First-principles data

| Crystal | Symmetry | System | Method | Result |
|---|---|---|---|---|
| PbHfS₃ | Pnma | temperature: 300, carriers: electrons, doping: 19 | strained cells' stresses (r²SCAN+rVV10) | longitudinal modulus, as AMSET was given it 72 GPa |
| BiSnO2Cl | I4mm | - | ensemble Monte Carlo (on r²SCAN's valleys corrected by HSE06) | fall of the electrons' velocity between the field of its maximum and twice that field 38 %; maximum drift velocity of electrons 1.71 10⁷ cm/s; field at which electrons reach 90% of their maximum velocity 180 kV/cm; electron mobility along the field by Monte Carlo 160 cm²/(V s); field at the electrons' peak velocity 250 kV/cm; mean energy of electrons at 100 kV/cm 0.063 eV |